Calculated properties

1. a single Al adatom on Ag(111) under 1.5% of biaxial tension: transition-state theory on RPBE with r2SCAN+rVV10's prefactor (remark: not checked against measurements; the prefactor is assumed, and may be tenfold off) rate per path of exchange with a surface atom (25 °C) 8.6e+06 s⁻¹, rate per path of exchange with a surface atom (100 °C) 1.1e+08 s⁻¹, rate per path of exchange with a surface atom (250 °C) 2e+09 s⁻¹, rate per path of exchange with a surface atom (400 °C) 9.8e+09 s⁻¹
2. a single Cu adatom on Al(111) with W in a quarter of its top layer: transition-state theory on RPBE with r2SCAN+rVV10's prefactor (remark: not checked against measurements; the adatom is metastable, as it's lower once it enters or rearranges the surface; the added element's arrangement is assumed; the prefactor is assumed, and may be tenfold off) rate per path of exchange with a surface atom (25 °C) 9.6e+08 s⁻¹, rate per path of exchange with a surface atom (100 °C) 4.4e+09 s⁻¹, rate per path of exchange with a surface atom (250 °C) 2.5e+10 s⁻¹, rate per path of exchange with a surface atom (400 °C) 6.6e+10 s⁻¹